DFT results

According to r2SCAN+rVV10, InGa3S5 (R32) has an elastic shear modulus of 20 GPa and an elastic modulus (E) of 50 GPa.
According to r2SCAN+rVV10, AlGa3Mo (R-3m, #166) has an elastic shear modulus of 70 GPa and an elastic modulus (E) of 170 GPa.
At the r²SCAN level, A-site-ordered perovskite Cu3NaO12Ru4 shows an elastic shear modulus of 105 GPa and an elastic modulus (E) of 274 GPa.
At the r²SCAN level, AlFe9 (P4/mmm, #123) shows an elastic shear modulus of 66 GPa and an elastic modulus (E) of 174 GPa.
At the r2SCAN+rVV10 level, AsCs2In2Sb2 (P21/c, #14) shows an elastic shear modulus of 14 GPa and an elastic modulus (E) of 34 GPa.
At the r2SCAN+rVV10 level, Ag8HfK8Mg8O32Sn7 (P1, #1) shows an elastic shear modulus of 42 GPa and an elastic modulus (E) of 113 GPa.
At the r²SCAN level, Al23GdO48Si6 (Pm, #6) shows an elastic shear modulus of 112 GPa and an elastic modulus (E) of 283 GPa.
According to r²SCAN, ordered Ni4Ga0.5Al0.5 (P4/mmm, #123) has an elastic shear modulus of 98 GPa and an elastic modulus (E) of 254 GPa.
At the r2SCAN+rVV10 level, H2O8Sb2Sn (C2/m, #12) shows an elastic shear modulus of 59 GPa and an elastic modulus (E) of 148 GPa.
At the r²SCAN level, CuHgPd6RhRuSc10 (P4/nmm, #129) shows an elastic shear modulus of 45 GPa and an elastic modulus (E) of 119 GPa.
According to r²SCAN, CsO3U (Pm-3m, #221) has an elastic shear modulus of 77 GPa and an elastic modulus (E) of 195 GPa.
At the r²SCAN level, BPrPt4 (P6/mmm, #191) shows an elastic shear modulus of 70 GPa and an elastic modulus (E) of 188 GPa.
At the r2SCAN+rVV10 level, As3Ge3K (C2/m, #12) shows an elastic shear modulus of 12 GPa and an elastic modulus (E) of 30 GPa.
According to r2SCAN+rVV10, Ge5P6Sn2Zn3 (I-43m, #217) has an elastic shear modulus of 48 GPa and an elastic modulus (E) of 120 GPa.
According to r²SCAN, CoNaO4Ti (P21/m, #11) has an elastic shear modulus of 43 GPa and an elastic modulus (E) of 110 GPa.
At the r²SCAN level, AlIn2P3 (I-4m2, #119) shows an elastic shear modulus of 39 GPa and an elastic modulus (E) of 100 GPa.
According to r²SCAN, AlAs2GaSe4Zn4 (C2, #5) has an elastic shear modulus of 34 GPa and an elastic modulus (E) of 88 GPa.
At the r²SCAN level, Si4Th5 (P6/mmm, #191) shows an elastic shear modulus of 60 GPa and an elastic modulus (E) of 148 GPa.
At the r²SCAN level, BaCu5Si3 (Cmcm) shows an elastic shear modulus of 52 GPa and an elastic modulus (E) of 133 GPa.
According to r²SCAN, C2Hf5N8Sc5 (R-3m, #166) has an elastic shear modulus of 186 GPa and an elastic modulus (E) of 442 GPa.
At the DFT-LDA level, W35C37 (Cm) shows an elastic shear modulus of 279 GPa and an elastic modulus (E) of 682 GPa.
At the r2SCAN+U level, Gd7Cu16TaO32 (P1) shows an elastic shear modulus of 61 GPa and an elastic modulus (E) of 160 GPa.
According to r²SCAN, Al4CaN6Si (P21, #4) has an elastic shear modulus of 107 GPa and an elastic modulus (E) of 270 GPa.
At the r²SCAN level, Ni2O12Re2RuW (Cmmm, #65) shows an elastic shear modulus of 97 GPa and an elastic modulus (E) of 253 GPa.